near-interface As vacancy at Al2O3 on cation-terminated In0.5Ga0.5As(001), 2.0 Å from interface 1 toward the In0.5Ga0.5As bulk, top cation-terminated (001) In0.5Ga0.5As/Al2O3 boundary, bonds to 2 Ga + 2 In / HSE06 (remark: one site in one model; one charge is only metastable; includes a wider rearrangement of the stack; this method missed its lab check; includes rebonding) / vertical level above valence band of In0.5Ga0.5As (charge 0 to -1) 0.99 eV / relaxation energy after the vertical transition (charge 0 to -1) 0.44 eV / vertical level above valence band of In0.5Ga0.5As (charge -1 to 0) 0.23 eV / relaxation energy after the vertical transition (charge -1 to 0) 0.32 eV / mass-weighted displacement ΔQ between the charge states (0/-1) 5.3 amu^½ Å